First-principles data

Task: estimate the HSE06-D3(BJ)//r2SCAN+rVV10 with a CCSD(T) cluster correction result for the etch step (*O)2SiF2 + F(g) → (*O)SiF3 + *O• (F• breaking the Si-O back bond, from the Si side) on amorphous SiO2 with 4.1 F per nm² (at a site where one Si atom starts bonded to F at 1.56, F at 1.58, O at 1.60, O at 1.61 Å, 1.45 nm² cell) (remark: not checked against measurements; one patch of a glass that a learned potential made; one site of one small amorphous model; the surface is metastable, as it has a lower form).
Answer: adsorption energy before reaction (negative if bound) 0.05 eV and reaction energy from the separated reactants to the product -0.27 eV